Formula & Symmetry & Theory & Result \\
\hline
Bi$_4$KPd$_3$ & No. 164 & r²SCAN+rVV10 & ΔE$_f$ -0.31 eV per atom \\
AlAsNb & No. 129 & r²SCAN & ΔE$_f$ -0.41 eV per atom \\
HfNW$_2$ & No. 129 & LDA & TDDFT absorption depth at 30.4 nm 7.5 nm; TDDFT absorption depth at 58.4 nm 6.1 nm; reflectance at a wavelength of 30.4 nm from time-dependent density functional theory 2.57 %; reflectance at a wavelength of 58.4 nm from time-dependent density functional theory 30.5 % \\
Al$_2$O$_6$Te & No. 136 & r²SCAN+rVV10 & ΔE$_f$ -2.45 eV per atom \\
Hg$_2$ILiS$_2$ & No. 36 & r²SCAN & electron effective mass m* 0.25 m_e \\
Ba$_2$P$_2$Se$_6$ & No. 14 & r²SCAN+rVV10 & ΔE$_f$ -1.22 eV per atom \\
O$_3$Rb$_2$Zr & No. 63 & r²SCAN+rVV10 & largest principal effective mass of holes 33.11 m_e; splitting between the top two valence bands at the VBM 0.22 eV; minimum CB to CB+1 separation ΔE$_{min}$ around the CBM 0.89 eV; minimum splitting between the top two valence bands near the VBM 0.04 eV \\
ISSc & No. 59 & r²SCAN & high-frequency dielectric constant ε$_∞$ (r2SCAN) 5.83 \\
Br$_3$Lu & No. 148 & HSE06+D3 & average volume per atom 31.8 Å3/atom \\
AsGa$_3$S$_3$ & No. 31 & r²SCAN with spin-orbit coupling & valence-band-edge spin splitting calculated with r²SCAN 2 meV; Rashba parameter at the VBM (r2SCAN) 0.21 eV Å; r2SCAN share of the spin texture along one axis near the VBM 100 %; r²SCAN-calculated overall uniaxial share of spin polarisation at the valence band edge 100 %; CBM spin splitting (r2SCAN) 0.000 meV \\
I$_6$PbTe & No. 146 & HSE06 with spin-orbit coupling & direct–fundamental bandgap difference ΔE$_g$ in HSE06 with SOC 0.10 eV; valley splitting at the valence band maximum (HSE06) 119 meV \\
AuSb$_3$Th$_2$ & No. 115 & r²SCAN & average volume per atom 28.5 Å3/atom \\